Calculated properties

TbRh4B4 in P42/nmc / DFT (r2SCAN) / wavelength of the dip in R(λ): 510 nm / minimum reflectance of the dip: 49 %